First-principles data

## CaSnS$_{3}$ (#167)
hybrid DFT (HSE06) results
formation enthalpy: -0.99 eV/atom